[PBEsol on rescaled r2SCAN geometries] Al [Fm-3m], cleavage through a sheet of interstitial H in the (111) plane, 3.63 H per nm² or 1 per 4 primitive cells of the plane, neutral cell, cut between atomic planes 2.30 Å apart (remark: not checked against measurements): energy per unit cross-sectional area to cleave into two relaxed surfaces = 1.653 J/m^2
[r2SCAN+rVV10 on r2SCAN geometries] Si [Fd-3m], cleavage on the (100) plane, cut between atomic planes 1.36 Å apart, reconstructed in a cell of 7.69 × 7.69 Å (remark: not checked against measurements): relaxed work of separation W_sep for the lowest-energy structure found with r2SCAN (both surfaces combined) = 3.20 J/m^2
[RPBE on rescaled PBEsol geometries] Co [P63/mmc], cleavage through a sheet of Mg on Co sites in the (0001) plane, 4.78 Mg per nm² or 1 per 4 primitive cells of the plane, neutral cell, cut between atomic planes 1.98 Å apart (remark: not checked against measurements): energy per unit cross-sectional area to cleave into two relaxed surfaces = 2.87 J/m^2
[PBEsol on rescaled r2SCAN geometries] TiC (titanium(IV) carbide) [#225], decohesion between adjacent (311) planes, cut between atomic planes 0.65 Å apart, with C outermost on one side and Ti on the other, reconstructed in a cell of 5.30 × 6.12 Å at 107° (remark: not checked against measurements; may be of another magnetic state; may depend on the slab's thickness): relaxed work of separation W_sep for the lowest-energy structure found with r2SCAN (both surfaces combined) = 5.68 J/m^2